{"formula": "Sc₃LuC₂F₄", "sg": "Cm, no. 8", "xc": "WC", "remark": "doubtful: it includes the strain energy of another functional's geometry", "E_form [eV atom⁻¹]": -2.5}
{"formula": "SnAu₂BaS₂Se₂", "sg": "C2, no. 5", "xc": "vdW-DF3-opt1", "remark": "doubtful: it includes the strain energy of another functional's geometry", "E_form [eV atom⁻¹]": -0.8}
{"formula": "Ga₂La₆NO", "sg": "Fm3̄m, no. 225", "xc": "LDA", "E_form [eV atom⁻¹]": -1.3}
{"formula": "In3Ga2N5", "sg": "R3m", "xc": "GGA-PBEsol", "E_form [eV atom⁻¹]": -0.2}
{"formula": "RhMgSi", "sg": "P6̄2m, no. 189", "xc": "TM", "remark": "doubtful: it includes the strain energy of another functional's geometry", "E_form [eV atom⁻¹]": -0.6}
{"formula": "AgInSb", "sg": "Fmmm", "xc": "r²SCAN", "remark": "doubtful: it relaxed to a cell whose proportions differ from the given one's by over 8%", "E_form [eV atom⁻¹]": 0.1}
{"formula": "Mn₂V", "sg": "I4/mmm, no. 139", "xc": "r²SCAN", "E_form [eV atom⁻¹]": 0.1}
{"formula": "Pb3Ge2Sn", "sg": "P3m1", "xc": "r²SCAN", "E_form [eV atom⁻¹]": 0.2}
{"formula": "D019 SnTi₃", "xc": "TM", "remark": "doubtful: it includes the strain energy of another functional's geometry", "E_form [eV atom⁻¹]": -0.4}
{"formula": "MnCd₃Se₄", "sg": "R3m, no. 160", "xc": "AM05", "remark": "not the ground state", "E_form [eV atom⁻¹]": -0.5}
{"formula": "Ga₄C₂SSe", "sg": "I4̄, no. 82", "xc": "LDA", "E_form [eV atom⁻¹]": -0.1}
{"formula": "Ti4PdAg", "sg": "Cmmm", "xc": "GGA-PBEsol", "E_form [eV atom⁻¹]": -0.3}